compound; symmetry; system; method; result
NiAs-type TiSb; -; -; r²SCAN; "D(E) averaged from about 0.2 eV below to about 0.2 eV above E_F 0.837 states/eV per atom; Fermi velocity averaged over the Fermi surface 2.655 10⁵ m/s"
InB3N4; R3m, No. 160; 3 GPa; GGA-PBE; "cell parameter a 2.780 Å; lattice constant c 28.62 Å; crystal density 5.285 g/cc; mean nearest-neighbor separation 1.596 Å; mean In-site bond distance (CN = 4) 2.072 Å"